DFT results

Within DFT (PBEsol), Ti(Nb) in CrSi2-type niobium digermanide (1/9 substitution) is found to have an energy of substitution of -0.3 eV.
The (001) facet of orthorhombic Co2Pd6Ni (Fmmm, No. 69) (11.4 Å slab) was studied in DFT (PBEsol), where its DOS within ~0.2 eV of EF equals 1.282 states/eV per atom, its near-EF spin polarization equals -70.88 % and its largest on-site spin moment equals 2.204 μ_B.
The (11-20) facet of trigonal K2Hg2AsSb (P3m1, No. 156) (4.7 Å slab) was studied in r2SCAN meta-GGA, where its conduction band minimum below the vacuum level equals 2.2 eV.
Within PBEsol+DMFT, rhombohedral K2MnGeF6 (R-3, No. 148) is found to have a largest lasting magnetic moment of any d shell in the paramagnetic regime of 4.902 μ_B and a max. instantaneous d moment of 4.912 μ_B.